First-principles data

Compound  Case  Functional  Remark  Result
Si–N bond-breaking reaction of Si(OH)₃-NHSi(OH)₃ (a cluster representing silicon nitride) with F⁻ and NH₄⁺ in water  3 additional explicit water molecules, 1 M preassociated etchant, associative pathway  LC-ωPBE-D3(BJ)/SMD//B3LYP-D4  this method missed its lab check  relative Gibbs energy of the post-reaction complex (25 °C, separated reactants as zero) -15.4 kJ mol⁻¹
Cl-covered ZrN(100) at a coverage of 1.2 Cl atoms/nm², starting from the clean surface  in-plane supercell area: 0.84 nm2  r²SCAN+rVV10  -  mean atoms-in-molecules (AIM) charge by Bader partitioning for added Cl with Zr coordination number 1 -0.76 e; average Cl–Zr bond length of added Cl bonded to 1 Zr 2.484 Å
amorphous Ga-Zn-O with Ga:Zn = 2:1  Ga atom (bonded to 4 O at 1.82 to 1.86 Å) (the highest in coupling of 4 such), quenched sample no. 8, free of defects  HSE06 on r²SCAN geometries  such values missed their lab check; a learned potential made the glass  nuclear quadrupole coupling constant C_Q of ⁷¹Ga 17.6 MHz
amorphous Ga-Zn-O with Ga:Zn = 1:2  O atom (bonded to 1 Ga and 2 Zn; to 2 Ga and 1 Zn without the defect; 3.60 Å from the defect) at interstitial H (charge -1; as a hydroxyl; nearest metals Ga at 2.3 Å, Ga at 2.5 Å, Ga at 2.5 Å, Zn at 3.0 Å and Zn at 3.5 Å)  HSE06 on r²SCAN geometries  such values missed their lab check; a learned potential made the glass; metals trap two of the electrons, and in HSE06 such forms are almost never as stable as charge +1  NQCC C_Q for ¹⁷O 3.60 MHz